DFT results

Crystal	Symmetry	System	Method	Remark	Result
VNiGe(001) surface	Pnma	14.0 Å thin film	r2SCAN meta-GGA	-	mean distance to the nearest neighbour 2.382 Å; distance between the film's outermost nuclei 13.08 Å; shortest distance between two atoms 2.281 Å
UCrO4	P21/c	(001) surface, 8.0 Å film	DFT (PBEsol)	-	mean distance to the nearest neighbour 1.949 Å; distance between the film's outermost nuclei 6.637 Å; shortest distance between two atoms 1.855 Å
TaMoS3Te	P2/m	nanosheet, 3-layer	r2SCAN+rVV10	-	mean distance to the nearest neighbour 2.472 Å; height between the outermost atoms 16.72 Å; mean spacing of the layers 6.553 Å
γ′-Ni3Al	Pm-3m	(311) surface, 4.2 Å film	DFT (PBEsol)	-	mean distance to the nearest neighbour 2.356 Å; distance between the film's outermost nuclei 3.041 Å; shortest distance between two atoms 2.333 Å
RhCu2In(100) surface	I-4m2	7.8 Å thin film	r2SCAN meta-GGA	-	mean distance to the nearest neighbour 2.598 Å; distance between the film's outermost nuclei 6.300 Å; shortest distance between two atoms 2.554 Å
CoNi3Al3(100) surface	Imm2	5.3 Å thin film	r2SCAN meta-GGA	-	mean distance to the nearest neighbour 2.391 Å; distance between the film's outermost nuclei 4.393 Å; shortest distance between two atoms 2.329 Å
CaV2O6	C2/c	(110) surface, 14.0 Å film	HSE06 hybrid DFT	-	mean distance to the nearest neighbour 1.733 Å; distance between the film's outermost nuclei 13.46 Å; shortest distance between two atoms 1.618 Å
La3In2Ga2(010) surface	C2/m	4.1 Å thin film	r2SCAN meta-GGA	-	mean distance to the nearest neighbour 2.829 Å; distance between the film's outermost nuclei 2.562 Å; shortest distance between two atoms 2.505 Å
Ti4Mo(100) surface	I4/m	3.6 Å thin film	r2SCAN meta-GGA	-	mean distance to the nearest neighbour 2.642 Å; distance between the film's outermost nuclei 2.348 Å; shortest distance between two atoms 2.605 Å
LiSnBr3	P21/m	(010) surface, 4.3 Å film	r2SCAN meta-GGA	-	mean distance to the nearest neighbour 2.563 Å; distance between the film's outermost nuclei 1.903 Å; shortest distance between two atoms 2.501 Å
HfNb2Sn(100) surface	P2_1/m	4.2 Å thin film	r2SCAN meta-GGA	-	mean distance to the nearest neighbour 2.821 Å; distance between the film's outermost nuclei 2.982 Å; shortest distance between two atoms 2.677 Å
SnSb3Te6	Cm	nanosheet, 1 monolayer	r2SCAN+D3(BJ)	-	mean distance to the nearest neighbour 3.002 Å; height between the outermost atoms 7.412 Å; lattice constant a 4.223 Å; lattice constant b 7.375 Å
KSrBi	P63/mmc	(10-10) surface, 20.4 Å film	r2SCAN meta-GGA	-	mean distance to the nearest neighbour 3.415 Å; distance between the film's outermost nuclei 18.82 Å; shortest distance between two atoms 3.304 Å
Cs2GeBr6(110) surface	Fm-3m	11.3 Å thin film	HSE06 hybrid DFT	-	mean distance to the nearest neighbour 2.770 Å; distance between the film's outermost nuclei 11.18 Å; shortest distance between two atoms 2.451 Å
TaMo4Se10	P1	nanosheet, 2-layer	r2SCAN+D3(BJ)	-	mean distance to the nearest neighbour 2.528 Å; height between the outermost atoms 9.702 Å; mean spacing of the layers 6.380 Å
RhCo2Ni(100) surface	I4/mmm	3.6 Å thin film	r2SCAN meta-GGA	-	mean distance to the nearest neighbour 2.445 Å; distance between the film's outermost nuclei 1.951 Å; shortest distance between two atoms 2.434 Å
Cr2ZnC(11-20) surface	R-3m	7.0 Å thin film	r2SCAN meta-GGA	-	mean distance to the nearest neighbour 2.116 Å; distance between the film's outermost nuclei 5.898 Å; shortest distance between two atoms 1.936 Å
Al3BP3As(010) surface	Pmm2	9.3 Å thin film	HSE06 hybrid DFT	-	mean distance to the nearest neighbour 2.234 Å; distance between the film's outermost nuclei 8.082 Å; shortest distance between two atoms 1.931 Å
IrCu	-	thin film exposing the (100) face, ~11 Å thick ({111} of the parent cubic lattice), outermost Cu replaced by Pt	DFT (PBEsol)	-	mean distance to the nearest neighbour 2.572 Å; height between the outermost atoms 8.991 Å; distance from a replaced site to the nearest atom of the rest of the film 2.632 Å
Sr2CuO2Br(11-20) surface	R-3m	8.0 Å thin film	HSE06 hybrid DFT	-	mean distance to the nearest neighbour 2.187 Å; distance between the film's outermost nuclei 6.482 Å; shortest distance between two atoms 1.791 Å
ZrZn2Sb(100) surface	I-4m2	7.9 Å thin film	r2SCAN meta-GGA	-	mean distance to the nearest neighbour 2.827 Å; distance between the film's outermost nuclei 6.288 Å; shortest distance between two atoms 2.803 Å
PtAu(001) surface	P4/nmm	8.1 Å thin film	DFT (PBEsol)	-	mean distance to the nearest neighbour 2.783 Å; distance between the film's outermost nuclei 5.974 Å; shortest distance between two atoms 2.764 Å
Mg2Cd3Se3Te2	R3m	(11-20) surface, 8.8 Å film	HSE06 hybrid DFT	-	mean distance to the nearest neighbour 2.621 Å; distance between the film's outermost nuclei 7.556 Å; shortest distance between two atoms 2.510 Å
Cd3Hg2STe4(11-20) surface	R3m	9.0 Å thin film	HSE06 hybrid DFT	-	mean distance to the nearest neighbour 2.702 Å; distance between the film's outermost nuclei 7.542 Å; shortest distance between two atoms 2.502 Å
Cr4Al	I4/m	(110) surface, 4.5 Å film	DFT (PBEsol)	doubtful	mean distance to the nearest neighbour 2.236 Å; distance between the film's outermost nuclei 3.616 Å; shortest distance between two atoms 2.151 Å
TiW8(110) surface	I4/mmm	6.7 Å thin film	r2SCAN meta-GGA	-	mean distance to the nearest neighbour 2.703 Å; distance between the film's outermost nuclei 4.445 Å; shortest distance between two atoms 2.692 Å
URuGa	P-62m	(10-10) surface, 17.4 Å film	DFT (PBEsol)	-	mean distance to the nearest neighbour 2.625 Å; distance between the film's outermost nuclei 15.96 Å; shortest distance between two atoms 2.513 Å
AuAsTe	Pca2_1	nanosheet, 2-layer	HSE06+D3	-	mean distance to the nearest neighbour 2.532 Å; height between the outermost atoms 13.82 Å; mean spacing of the layers 8.300 Å
Au3In3BiSb2(11-20) surface	P3m1	6.9 Å thin film	DFT (PBEsol)	-	mean distance to the nearest neighbour 2.761 Å; distance between the film's outermost nuclei 5.383 Å; shortest distance between two atoms 2.668 Å
V2Ru(11-20) surface	P-3m1	10.3 Å thin film	r2SCAN meta-GGA	-	mean distance to the nearest neighbour 2.469 Å; distance between the film's outermost nuclei 8.163 Å; shortest distance between two atoms 2.425 Å
MgAuZn2	I4/mmm	(100) surface, 6.0 Å film	r2SCAN meta-GGA	-	mean distance to the nearest neighbour 2.735 Å; distance between the film's outermost nuclei 4.498 Å; shortest distance between two atoms 2.700 Å
TaPt	-	(110) film, about 9 Å thick ({11-22} on the underlying hexagonal axes), with Ni for the outermost Pt	DFT (PBEsol)	-	mean distance to the nearest neighbour 2.644 Å; height between the outermost atoms 7.783 Å; distance from a replaced site to the nearest atom of the rest of the film 2.488 Å